Calculated properties

With rev-vdW-DF2, we obtain for the reaction CF4* → CF3* + F* on Ir(211) (remark: the barrier may be too low, as DFT didn't follow the whole path) a C-F distance in the transition state (breaking bond) of 2.34 Å, a magnitude of the transition state's imaginary frequency (rigid slab) of 69 cm-1, a net Bader charge on the adsorbate in the transition state of -0.45 e and a zero-point correction to the forward barrier of -0.09 eV.